Calculated properties

Calculations on InGaS3 [Cmc21] (-1.5% biaxial strain in the (010) plane) with rVV10 yield a softest optical mode frequency at q = 0 (negative if unstable) of 38.78 cm⁻¹. With r2SCAN, we obtain for tetragonal LaVO4 (at 3 GPa) a softest optical mode frequency at q = 0 (negative if unstable) of 56.66 cm⁻¹, an orientationally averaged electronic relative permittivity ε_r,∞ of 3.965, a directionally averaged long-wavelength refractive index of 1.991 and a linear birefringence (e-ray index minus o-ray index) of 0.198. Calculations on the Ti-V-W compound TiVW2 [F-43m] with HSEsol yield a softest optical mode frequency at q = 0 (negative if unstable) of 175.2 cm⁻¹. With LDA, we obtain for CdGaAsS [R3m] a softest optical mode frequency at q = 0 (negative if unstable) of 50.28 cm⁻¹.